Calculated properties

PBE gives Ni5Ga3Pb2 in Cmcm an average volume per atom of 15 Å³/atom.

MACE-MPA-0 (machine-learned potential) predicts that Y2Zr3Al3 in Amm2 (+2% biaxial strain in the (010) plane) (remark: doubtful: it relaxed to a cell whose proportions differ from the given one's by over 8%) has a strain energy per atom of 1.499 meV atom⁻¹ and a mean in-plane stress (negative in compression) of 0.514 GPa.

rev-vdW-DF2 gives Sn3GeO4 in C2/m (-1.5% uniaxial strain along [001]) (remark: doubtful: the gap is so narrow that the bands may be inverted) an effective mass of electrons of 0.28 m0.

LDA predicts that SrCaZr2O6 in P4/mmm (on the lattice of SrCaTi2O6) has a calculated minimum direct band gap of 3.390 eV.